DFT results

| Compound | Space group | Case | Functional | Result |
|---|---|---|---|---|
| AgPdO2 | Pmmm | - | r2SCAN meta-GGA | isotropic aggregate VS 1.668 km s⁻¹; ΘD (elastic) 236.1 K |
| Ba2ZrPbO6 | Fm-3m | uniaxial strain ε = +1% along [111] | WC | average volume per atom 15.1 Å3/atom |